First-principles data

At the GGA-PBEsol level, the lanthanum scandium indium nitride LaSc₂In₃N₆ [P3m1, #156] (remark: doubtful) shows a hole mass (harmonic mean over directions) of 0.477 m_e.
At the MACE-MPA-0 (machine-learned potential) level, AlB2-type CaSi₂ (at 2.5 GPa) shows a lowest optical phonon at the zone centre (negative if imaginary) of -40.71 cm⁻¹.
At the r²SCAN level, HgAg₂GeSe₃Te [Cm, #8] (at 2 GPa) (remark: doubtful: the gap is so narrow that the bands may be crossed or inverted) shows a theoretical smallest direct gap of 0.031 eV.
At the GGA-PBEsol level, CdZnSeTe [P3m1] shows a volume of 28 Å³ per atom.
At the HSE level, KLuO2 [R3m] shows a theoretical band gap of 5.4 eV.
According to r²SCAN, the sodium oxide NaO [P6̄m2, #187] has a static dielectric constant of 6.
According to BEEF-vdW, ordered PtSe₀.₇₅S₁.₂₅ [Pm, #6] (remark: doubtful: it relaxed to a cell whose proportions differ from the given one's by over 8%) has a bulk modulus of 26 GPa.
At the r²SCAN level, ZnPbSn2Te4 [P2/m] shows a density of 6.899 g/cm³, a mean distance to the nearest neighbour of 3.061 Å, a lattice constant a of 7.620 Å, a lattice constant b of 4.431 Å, a lattice constant c of 7.704 Å and a β of the conventional cell of 109.2 °.
According to HSE, spinel Ni₂GeO₄ has a formation energy of -1.6 eV per atom.
According to r²SCAN, the barium aluminum sulfide BaAl₂S₄ [I422, #97] (remark: doubtful: two programs disagree under PBEsol) has a hole mass (harmonic mean over directions) of 1.800 m_e.
According to MACE-MPA-0 (machine-learned potential), intermetallic MgTiZnPt [F4̄3m, #216] (remark: without LO-TO splitting) has a highest zone-center phonon of 289 cm⁻¹.
According to GGA-PBEsol, intermetallic MoVW₂ [F4̄3m, #216] has a phonon-limited resistivity at 300 K of 4 μΩ cm.
At the DFT-LDA level, intermetallic LaAgCuAl₃ [P6̄m2, #187] (remark: doubtful: it includes the strain energy of another functional's geometry) shows a formation energy of -0.4 eV per atom.
At the HISS level, ZrNiCuZn [F-43m] (on the lattice of TiNiCuZn) (remark: doubtful: the cells may be in different spin or electronic states, so their differences needn't come from the stated change) shows a density of states within about 0.2 eV of the Fermi level of 0.531 states/eV per atom.
According to HSE, intermetallic Ta₂W₅ [R3̄m, #166] has a theoretical band gap of 0.0 eV.
At the r²SCAN level, Li2CaMgBr4Cl2 [P1] shows a lowest optical phonon at the zone centre (negative if imaginary) of 59.20 cm⁻¹, a mean electronic relative permittivity of 3.040 and a long-wavelength refractive index (mean over directions) of 1.744.
At the AM05 level, Zn₇MgS₅Se₃ [P3m1, #156] shows a hole mass (harmonic mean over directions) of 0.398 m_e.
According to PET-OMAD-S+D3(BJ) (machine-learned potential), Zr₂HfS₂Se₄ [P3m1, #156] (+0.75% biaxial strain in the (0001) plane) has a volume of 22 Å³ per atom.
According to GGA-PBEsol, the cesium aluminum hydride CsAlH₂ [Cmcm, #63] has a formation energy of -0.2 eV per atom.
At the PET-MAD-S 1.6+D3(BJ) (machine-learned potential) level, Ca₂PN₃ [Cmc2₁, #36] (remark: without LO-TO splitting) shows a highest zone-center phonon of 992 cm⁻¹.
At the r2SCAN+rVV10 level, CsIn4I5 [I4/m] shows a volume of 44 Å³ per atom.
According to SevenNet-0+D3(BJ) (machine-learned potential), La₂SrTe₂F₄ [I4/mmm, #139] has a shear modulus (Hill average) of 27.49 GPa, a Young's modulus (Hill average) of 71.68 GPa, an elastic constant C11 of 108.9 GPa, an elastic constant C12 of 50.86 GPa, an elastic constant C13 of 41.88 GPa and an elastic constant C33 of 74.06 GPa.
According to MACE-MPA-0 (machine-learned potential), Ga5As2Sb3 [R-3m] has a volume of 22 Å³ per atom.
According to GGA-PBEsol, intermetallic NbTiMo₂ [F4̄3m, #216] (on the lattice of NbWMo2) has an electron-phonon coupling constant λ of 0.582 and an electrons' mean free path at 300 K of 5.012 nm.